DFT results

* shandite Ni3Sn2S2: PET-OMat-S (machine-learned potential) formation energy -0.40 eV atom⁻¹
* Al3NAs2 in I-4m2: PBEsol formation energy -0.50 eV atom⁻¹
* LuTi3N4 in Pm-3m: PET-OMAD-S (machine-learned potential) formation energy -1.78 eV atom⁻¹
* Ti2NbVN4 in Cmmm: PET-MAD-S 1.6 (machine-learned potential) formation energy -1.57 eV atom⁻¹
* WHfC2 in P-6m2: PET-MAD-S 1.6 (machine-learned potential) formation energy -0.42 eV atom⁻¹
* ScAlN2 in P3m1: PBE formation energy -1.41 eV atom⁻¹
* diplatinum silicide in I4/mmm: LDA formation energy -0.75 eV atom⁻¹; vs lab value: formation enthalpy -213 kJ/mol (298 K)
* BeZnS2 in P-4m2: PET-OMat-S (machine-learned potential) formation energy -0.92 eV atom⁻¹
* LaRh3B2 in P6/mmm: PET-MAD-S 1.6 (machine-learned potential) formation energy -0.74 eV atom⁻¹
* HfTiN2 in P4/mmm, 1 + 1 superlattice: PBE formation energy -1.72 eV atom⁻¹
* ZrTaC2 in P4/nmm: PET-OMAD-S (machine-learned potential) formation energy -0.84 eV atom⁻¹
* antiperovskite Sr3PbO in Pm-3m: PBEsol formation energy -1.53 eV atom⁻¹
* TiNbC in R3m: r²SCAN+SOC (remark: doubtful: it includes the strain energy of another functional's geometry) formation energy -0.66 eV atom⁻¹
* BaSrPd4As4 in Cmmm: r2SCAN (remark: doubtful: it includes the strain energy of another functional's geometry) formation energy -0.83 eV atom⁻¹
* niobium diphosphide in C2/m: PET-OMAD-S (machine-learned potential) formation energy -0.79 eV atom⁻¹
* MgZn2Te3 in P3m1: LDA formation energy -0.53 eV atom⁻¹
* Cd2HgS3 in I-4m2: PET-MAD-S 1.6 (machine-learned potential) formation energy -0.63 eV atom⁻¹
* LiHgAs in F-43m: PBEsol formation energy -0.35 eV atom⁻¹
* Ti2RuAl in P4/mmm: SevenNet-l3i5 (machine-learned potential) formation energy -0.58 eV atom⁻¹
* ScInN2 in R3m: PBEsol formation energy -0.87 eV atom⁻¹
* CsO3Br in R3m: PBE (remark: doubtful: it includes the strain energy of another functional's geometry) formation energy -0.57 eV atom⁻¹; vs lab value: formation enthalpy -374.5 kJ/mol, or -0.7763 eV/atom (single crystal, 298 K)
* NaNSiO in R3m: MS2 (remark: doubtful: it includes the strain energy of another functional's geometry) formation energy -0.44 eV atom⁻¹
* YSc2GaN4 in Cmmm: LDA (remark: doubtful: it includes the strain energy of another functional's geometry) formation energy -1.67 eV atom⁻¹
* TiAl3-type InPd3 in I4/mmm: PBE formation energy -0.44 eV atom⁻¹
* NbTi3N4 in P4/mmm: PBEsol formation energy -1.73 eV atom⁻¹
* HfRuN in P3m1: PW91 formation energy -0.51 eV atom⁻¹
* Na3As-type trisodium antimonide: PET-OMAD-S (machine-learned potential) formation energy -0.43 eV atom⁻¹; vs lab value: formation enthalpy -219.5 kJ/mol (298 K)
* BaAg2S2 in P-3m1: r2SCAN (remark: doubtful: it includes the strain energy of another functional's geometry) formation energy -1.05 eV atom⁻¹
* Cd2HgSeTe2 in I-4m2: PBEsol formation energy -0.35 eV atom⁻¹
* MgCdSe2 in R-3m: PW91 formation energy -0.87 eV atom⁻¹
* RuCu in P-6m2: PBEsol formation energy 0.34 eV atom⁻¹
* MoIr in P-3m1: r2SCAN (remark: doubtful: it includes the strain energy of another functional's geometry) formation energy -0.05 eV atom⁻¹